{"compound": "isolated system of one neutral arsenic atom and one neutral niobium atom", "system": "lowest electronic state found, classical scattering, repulsive part of the potential, Nb projectile on a stationary As target, lab-frame energy", "method": "scalar-relativistic r2SCAN", "remark": "not checked against measurements", "nuclear stopping cross section (at 224 eV) [eV Å²]": 498, "nuclear stopping cross section (at 672 eV) [eV Å²]": 925, "nuclear stopping cross section (at 2240 eV) [eV Å²]": 1640, "nuclear stopping cross section (at 6720 eV) [eV Å²]": 2650}
{"compound": "tetragonal Hf0.5Zr0.5O2:Si (P42/nmc, Si at 6.25% of cations)", "system": "0% biaxial strain relative to the polar phase's (111) plane, lowest-energy orientation for this phase, one Hf15Zr15Si2O64 SQS cell", "method": "r2SCAN", "remark": "not checked against measurements; the tetragonal cell is distorted, and is tetragonal only on average", "shortest edge of the pseudocubic cell [Å]": 5.052, "middle edge of the pseudocubic cell [Å]": 5.080, "longest edge of the pseudocubic cell [Å]": 5.269}